DFT results

CaZn2Si2 (No. 139)
functional: OFR2
density of states within about 0.2 eV of the Fermi level: 0.183 states/eV per atom

Fe4CoIn2 (No. 166), +1.5% [0001] uniaxial strain, lateral dimensions fixed
functional: GGA-PBEsol
mean distance to the nearest neighbour: 2.463 Å
shortest distance from Co to its first shell of neighbours: 2.535 Å
longest distance from Co to its first shell of neighbours: 2.620 Å

C18H16N2O4 (P-1), -1% biaxial strain in the (100) plane
functional: r²SCAN
remark: doubtful
hole mass (harmonic mean over directions): 4.740 m_e

BaFeIrO6 (No. 149), at 1.5 gigapascals
functional: PBEsol+SOC
net moment: 0.13 μB/atom

BaLa5S8 (No. 82)
functional: GGA-PBEsol
volume: 23.6 Å³/atom

Ta2Nb2Ru5Co (No. 8), Cm-type order, 80% pairs of dissimilar atoms
functional: BEEF-vdW
density of states within about 0.4 eV of the Fermi level: 0.659 states/eV per atom

Sc5GeSeS4 (No. 12), biaxially strained by +1.2% in the (010) plane
functional: HSE
theoretical band gap: 0.00 eV

Mg2HgZn2Te5 (I-4m2)
functional: GW (G0W0@r2SCAN)
theoretical smallest direct gap: 2.145 eV

InAl5N6 (P3m1), -2% biaxial strain in the (0001) plane
functional: PET-MAD-S 1.6 (machine-learned potential)
volume: 10.9 Å³/atom

C36H30O6 (P-1)
functional: r²SCAN
theoretical smallest direct gap: 1.401 eV

ordered Si0.4Ge0.6 (No. 160)
functional: r²SCAN
volume: 21.6 Å³/atom

Cs2InI5 (P4/mmm)
functional: HSE
mean electron mass: 0.44 m_e